Simulation summary

When triclinic TaVO₅ (P1̄) is calculated with DFT-PBEsol, the cell length a is 4.763 Å, the lattice parameter b is 5.396 Å, the unit cell dimension c is 6.541 Å, the mass per unit volume is 6.712 g cm⁻³ and the mean nearest-neighbour (NN) spacing is 1.794 Å.
When rhombohedral Zr₂Mo₃Ir (R3̄m) is calculated with r2SCAN+SOC, the D(E) averaged from about 0.2 eV below to about 0.2 eV above E_F is 0.704 states/eV per atom.